DFT results

compound  space group  theory  remark  result
ErLi2Au3  P4/mmm, tetragonal  r2SCAN  not the ground state  net magnetic moment μ 0.43 μ_B/atom
MgLa2MoO6  R-3, rhombohedral  AM05+SOC  -  density of states within about 0.2 eV of the Fermi energy 0.449 states/eV per atom; largest on-site spin moment 1.458 Bohr magnetons; maximum absolute local orbital moment 0.128 Bohr magnetons